Calculated properties

MACE-MPA-0 (machine-learned potential) predicts that a neutral Ca-on-Mg antisite defect in CaMg2Cu2 in I4/mmm (25-atom cell, from the pure elements) has a defect formation enthalpy ΔH_f of 0.39 eV.
DFT (PBEsol) predicts that Hf substituting for Ti in ScTiIrCo in F-43m (1 in 8) has a substitution energy of -0.08 eV.
DFT (r2SCAN) gives V substituting for Rh in L12 TaRh3 in Pm-3m (1 in 24) an a-axis lattice constant of 3.867 Å, an average distance from the dopant site to its 12 nearest neighbors of 2.731 Å and an atomic volume change ΔΩ/Ω_0 of 0.254 %.
DFT (r2SCAN) predicts that a Nb-for-Ir substitution in L10 VIr (1 in 16) has a substitution energy of 0.92 eV.